First-principles data

Si3N4 (amorphous, surface NH2: 4.3 nm⁻², surface NH: 4.3 nm⁻²), etch step (*N)2Si(OH)2 + H2O(g) + H2O(g) → (*N)Si(OH)3 + *NH + H2O(g) (H2O breaking the Si-N back bond, with a second H2O as the proton's relay; once the site has reacted with 1 H2O), at the Si that starts bonded to O at 1.65, O at 1.66, N at 1.74 and N at 1.74 Å, whose 1.74 Å bond breaks, 1.16 nm² cell by RPBE//r²SCAN+rVV10 (remark: r2SCAN+rVV10 missed its lab check on barriers; its edge-sharing tetrahedra may be unusually reactive; one patch of a glass that a learned potential made; one site of one small amorphous model; the surface is metastable, as it has a lower form) => activation barrier (from the adsorbed state) 1.34 eV, transition-state energy (relative to the separated reactants) 1.01 eV, reverse barrier (from the adsorbed products) 0.88 eV
clean tantalum (110) surface, reaction C5H5* + H* → CpH (ligand's removal by adsorbed hydrogen; following CpH → C5H5* + H*), 1.23 nm² cell by rev-vdW-DF2//r²SCAN+rVV10 (remark: not checked against measurements) => activation barrier 1.07 eV, overall barrier (largest rise from any state to a later one, desorption included) 3.85 eV
amorphous Al2O3 with 7.2 F/nm², ligand transfer F* + AlCl2(CH3) → Cl* + AlFCl(CH3), which hands Cl to a top Al atom (originally bonded to 2 O and 2 F), 1.11 nm² cell by r²SCAN+rVV10 (remark: this method missed its lab check on barriers; a higher saddle may lie on the way; one patch of a glass that a learned potential made; the surface is metastable, as it has a lower form) => activation barrier (from the adsorbed state) 0.64 eV, transition-state energy (relative to the separated reactants) -1.31 eV, reverse barrier (from the adsorbed products) 0.18 eV, overall barrier (largest rise from any state to a later one, desorption included) 1.95 eV
amorphous Si2N2O with NH2, OH and NH surface densities of 1.7, 3.4 and 3.4 nm⁻², respectively, etch step (*NH)2(*O)Si(OH) + HF(g) + NH3(g) → (*NH)2(*O)SiF + H2O(g) + NH3(g) (HF replacing OH, with NH3 as the proton's relay), at the Si that starts bonded to O at 1.62, O at 1.66, N at 1.70 and N at 1.73 Å, whose 1.62 Å bond breaks, 1.18 nm² cell by r²SCAN+rVV10 (remark: this method missed its lab check on barriers; a higher saddle may lie on the way; a proton is already shared or passed in the adsorbed state; its edge-sharing tetrahedra may be unusually reactive; one patch of a glass that a learned potential made; one site of one small amorphous model; the saddle covers only a later part of the step; the surface is metastable, as it has a lower form) => activation barrier (from the adsorbed state) 1.41 eV, overall barrier (largest rise from any state to a later one, desorption included) 1.58 eV
InN(0001):H, reaction Ga(C2H5)3(g) + H* → Ga(C2H5)2* + C2H6(g) (exchange with a surface group; the molecule's C atom bonds to the surface group's H atom, and the rest of the molecule stays on the surface) at a surface In atom, H on three top atoms in four, 1.30 nm² cell by r²SCAN+rVV10 (remark: not checked against measurements) => activation barrier (from the adsorbed state) 1.13 eV, transition-state energy (relative to the separated reactants) -0.17 eV, reverse barrier (from the adsorbed products) 1.89 eV, overall barrier (largest rise from any state to a later one, desorption included) 1.13 eV
hydrogen-terminated silicon (110) with one Si-H bond per top-layer atom, etch step (*Si)(*SiH)Si(OH)2 + H2O(g) + NH3(g) → (*SiH)Si(OH)3 + *SiH + NH3(g) (H2O breaking the Si-Si back bond, with NH3 as the proton's relay; once the site has reacted with 1 H2O), 1.25 nm² cell by rev-vdW-DF2//r²SCAN+rVV10 (remark: r2SCAN+rVV10 missed its lab check on barriers; the saddle covers only part of the step) => activation barrier (from the adsorbed state) 0.54 eV, transition-state energy (relative to the separated reactants) -0.47 eV, reverse barrier (from the adsorbed products) 1.09 eV
LaF3(0001) surface, ligand transfer F* + CF3COOH → CF3COO* + HF, which hands CF3COO to a top La atom (originally bonded to 9 F), 1.33 nm² cell by RPBE//r²SCAN+rVV10 (remark: r2SCAN+rVV10 missed its lab check on barriers; a lower path may exist; the barrier may be largely the molecule's release from another site; the saddle covers only part of the step; the saddle may be that of another motion) => activation barrier (from the adsorbed state) 0.57 eV, transition-state energy (relative to the separated reactants) 0.54 eV, reverse barrier (from the adsorbed products) 0.37 eV, overall barrier (largest rise from any state to a later one, desorption included) 0.57 eV
α-cristobalite SiO2(101) with 4.9 single silanols per nm², reaction O-SnBr3* + NH3 → O-SnBr2(NH2)* + HBr (co-reactant's ligand exchange; following O-H* + SnBr4 → O-SnBr3* + HBr; the grafted Sn is bonded to one O of the surface), 1.63 nm² cell by HSE06-D3(BJ)//r²SCAN+rVV10 (remark: r2SCAN+rVV10 missed its lab check on barriers) => activation barrier (from the adsorbed state) 1.50 eV, transition-state energy (relative to the separated reactants) 0.29 eV, reverse barrier (from the adsorbed products) 0.03 eV, overall barrier (largest rise from any state to a later one, desorption included) 1.97 eV
a-Hf2Si2O5N2, reaction Hf-O + NH3 → Hf-NH2 + H-O of one molecule with one Hf-O bond, at one 2.24 Å bond picked for a low transition state, with the attacked Hf bonded to 6 O, and the leaving O to 1 Si and 2 Hf at angles of 98° and 142° to the bond by rev-vdW-DF2 on r²SCAN+rVV10 geometries (remark: barely checked against measurements; a learned potential made the glass; other bonds change too; probably about 0.2 eV too low, to judge by coupled cluster on molecules; the search is unsure in glasses with a metal; includes the molecule's move from another atom, where it may react more easily) => activation barrier (from the molecule's lowest state beside the bond) 0.30 eV
hydroxylated bixbyite In2O3(111) surface with a bridging OH density of 3.4 nm⁻², reaction O-H* + GaMe3 → O-GaMe2* + CH4 (first ligand exchange), 1.78 nm² cell by ωB97M-V//r²SCAN+rVV10 (remark: r2SCAN+rVV10 missed its lab check on barriers; a higher saddle may lie on the way) => activation barrier (from the adsorbed state) 1.18 eV, transition-state energy (relative to the separated reactants) -0.35 eV, reverse barrier (from an intermediate) 1.64 eV, overall barrier (largest rise from any state to a later one, desorption included) 1.18 eV
otherwise clean InSb(110), reaction AsH3(g) + Cl* → AsH2* + HCl(g) (exchange with a surface group; the molecule's H atom bonds to the surface group's Cl atom, and the rest of the molecule stays on the surface) at a surface In atom, a neighbouring Sb bears H, 1.80 nm² cell by HSE06-D3(BJ)//r²SCAN+rVV10 (remark: not checked against measurements; a higher saddle may lie on the way; the barrier may be largely the molecule's release from another site) => activation barrier (from the adsorbed state) 2.02 eV, transition-state energy (relative to the separated reactants) 1.16 eV, reverse barrier (from the adsorbed products) 1.02 eV
CuCl(110), ligand transfer Cl* + HCOOH → HCOO* + HCl, which hands HCOO to a top Cu atom (originally bonded to 3 Cl), 1.60 nm² cell by rev-vdW-DF2//r²SCAN+rVV10 (remark: r2SCAN+rVV10 missed its lab check on barriers; a lower path may exist; the whole slab distorted, so it may not be the real surface) => activation barrier (from the adsorbed state) 1.21 eV, transition-state energy (relative to the separated reactants) 0.68 eV, reverse barrier (from the adsorbed products) 0.36 eV
otherwise clean Ge(001)-(2×1) surface, reaction SiH3* → SiH2* + H* (decomposition of an adsorbed fragment; the group's H moves to a surface Ge atom that is three or more bonds from its site, and its Si atom bonds to a surface Ge atom that is two bonds from its site) at the two atoms of one dimer (Ge-SiH3 and Sn-H), 2.56 nm² cell by HSE06-D3(BJ)//r²SCAN+rVV10 (remark: r2SCAN+rVV10 missed its lab check on barriers; a bare dimer is flat rather than buckled in some state; a spin crossing wasn't calculated; a structure isn't fully relaxed) => activation barrier 1.31 eV, reverse barrier 0.93 eV
a-InGaZnO4 slab with a surface OH concentration of 6.9 per nm², reaction O-H* + Si2H6 → O-SiH3* + SiH4 (first ligand exchange), 1.16 nm² cell by HSE06-D3(BJ)//r²SCAN+rVV10 (remark: r2SCAN+rVV10 missed its lab check on barriers; one patch of a glass that a learned potential made) => activation barrier (from the adsorbed state) 1.03 eV, transition-state energy (relative to the separated reactants) 0.40 eV, reverse barrier (from the adsorbed products) 1.89 eV, overall barrier (largest rise from any state to a later one, desorption included) 1.03 eV
GaN(0001) with every top Ga atom capped, three in four by OH and one in four by H2O, reaction O-H* + SiH3(NiPr2) → O-SiH3* + HNiPr2 (first ligand exchange), 1.05 nm² cell by ωB97M-V//r²SCAN+rVV10 (remark: r2SCAN+rVV10 missed its lab check on barriers; other bonds change too; the polar slab has an unscreened field) => activation barrier (largest rise from a minimum to a saddle) 0.30 eV, transition-state energy (relative to the separated reactants) -0.32 eV, reverse barrier (from the adsorbed products) 0.77 eV, overall barrier (largest rise from any state to a later one, desorption included) 0.51 eV
(-111) surface of monoclinic ZrO2, hydroxylated with 2.3 terminal and 2.3 bridging OH plus 2.3 H2O per nm², reaction O-H* + MoO2Cl2 → O-MoO2Cl* + HCl (first ligand exchange), 1.33 nm² cell by rev-vdW-DF2//r²SCAN+rVV10 (remark: r2SCAN+rVV10 missed its lab check on barriers; other bonds change too; the saddle covers only part of the step; the saddle may be that of another motion) => activation barrier (from the adsorbed state) 0.67 eV, transition-state energy (relative to the separated reactants) -1.20 eV, reverse barrier (from an intermediate) 0.76 eV, overall barrier (largest rise from any state to a later one, desorption included) 0.87 eV